DFT results

Calculations on Ca2HfNb3Ir4 (C222) (pressure: 4 GPa) with r²SCAN yield a distance from Hf to its farthest first-shell neighbor of 2.627 angstrom and a relative volume variation of -2.446 %.
With r²SCAN, we obtain for HfTiMo2Si4 (Pmm2) (pressure: 3 GPa) a distance from Hf to its farthest first-shell neighbor of 3.161 angstrom and a relative volume variation of -1.813 %.
With r²SCAN, we obtain for Rb2Ag2HfTe4 (C2/m) ((001) biaxial strain, ε = -1%) a distance from Hf to its farthest first-shell neighbor of 2.954 angstrom and an out-of-plane strain ε_⊥ for the (001) orientation of 0.771 %.
With HSE06, we obtain for Zr2Hf2S7Se (Cm) (pressure: 8 GPa) a distance from Hf to its farthest first-shell neighbor of 2.624 angstrom and a relative volume variation of -12.66 %.
Calculations on HfV2Ta6C6 (Immm) with r²SCAN yield a distance from Hf to its farthest first-shell neighbor of 2.210 angstrom.
Calculations on Hf2S3Te (C2/m) ([010] axis strained uniaxially by +2%) with r2SCAN+D3(BJ) yield a distance from Hf to its farthest first-shell neighbor of 2.564 angstrom and a mean transverse normal strain of -0.404 %.
Calculations on HfZrI4Cl2 (C2) (-2% biaxial strain in the (001) plane) with r2SCAN+D3(BJ) yield a distance from Hf to its farthest first-shell neighbor of 2.516 angstrom and an out-of-plane strain ε_⊥ for the (001) orientation of 0.320 %.
With r²SCAN, we obtain for HfNb2P (Cmcm) (pressure: 10 GPa) a distance from Hf to its farthest first-shell neighbor of 3.444 angstrom and a relative volume variation of -4.844 %.
Calculations on HfPtS4 (P1) with r2SCAN+D3(BJ) yield a distance from Hf to its farthest first-shell neighbor of 2.600 angstrom.
Calculations on ScAgHfS4 (Imma) ([010] axis strained uniaxially by -1%) with HSE06 yield a distance from Hf to its farthest first-shell neighbor of 2.555 angstrom and a mean transverse normal strain of 0.322 %.
With r²SCAN, we obtain for Hf12Te3S (P1) ((001) biaxial strain, ε = +1.2%) a distance from Hf to its farthest first-shell neighbor of 3.623 angstrom and an out-of-plane strain ε_⊥ for the (001) orientation of -0.832 %.
With r²SCAN, we obtain for HfRh5 (Cmmm) ((001) biaxial strain, ε = -0.5%) a distance from Hf to its farthest first-shell neighbor of 2.791 angstrom and an out-of-plane strain ε_⊥ for the (001) orientation of 0.512 %.